Task: estimate the DD-r2SCAN result for a phosphorus-on-oxygen substitution in InGaZnO4 in P2/m (ordered cation arrangement, at the O site with 3 In and 1 Zn nearest neighbours, mean distance 2.12 Å, net magnetization 0 μB in charge state +7 and 1 μB in charge state +6, metastable structure in charge state +7) (remark: it has rearranged away from the named sites; one charge is never the lowest (negative U); an unsure charge correction; from an extrapolated curve; such values missed their lab check).
Answer: ΔE_rel at q = +6, initial geometry q = +7 1.64 eV

Task: estimate the HISS result for gold in an interstitial position in diamond cubic Si (total magnetic moment 0 μB for q = +1 and 1 μB for q = 0) (remark: one charge is never the lowest (negative U); from an extrapolated curve; such values missed their lab check).
Answer: ΔE_rel at q = 0, initial geometry q = +1 0.16 eV

Task: estimate the HSE06 result for a tin-on-aluminum substitution in wurtzite AlN in P63mc (total magnetic moment 0 μB for q = +1 and 1 μB for q = 0) (remark: one charge is never the lowest (negative U); such values missed their lab check).
Answer: ΔE_rel at q = +1, initial geometry q = 0 1.18 eV, Huang–Rhys factor for lattice relaxation after the charge-state change 0 → +1, evaluated in charge state +1 26, effective phonon energy ħΩ in charge state +1, along the +1/0 configuration coordinate 40 meV, ΔE_rel at q = 0, initial geometry q = +1 0.85 eV, Huang–Rhys factor for lattice relaxation after the charge-state change +1 → 0, evaluated in charge state 0 20 and effective phonon energy ħΩ in charge state 0, along the +1/0 configuration coordinate 37 meV

Task: estimate the HISS result for rhodium in an interstitial position in wurtzite GaN in P63mc (total magnetic moment 1 μB for q = +2 and 2 μB for q = +1) (remark: such values missed their lab check).
Answer: ΔE_rel at q = +2, initial geometry q = +1 0.90 eV, Huang–Rhys factor for lattice relaxation after the charge-state change +1 → +2, evaluated in charge state +2 24, effective phonon energy ħΩ in charge state +2, along the +2/+1 configuration coordinate 33 meV, ΔE_rel at q = +1, initial geometry q = +2 0.94 eV, Huang–Rhys factor for lattice relaxation after the charge-state change +2 → +1, evaluated in charge state +1 26 and effective phonon energy ħΩ in charge state +1, along the +2/+1 configuration coordinate 32 meV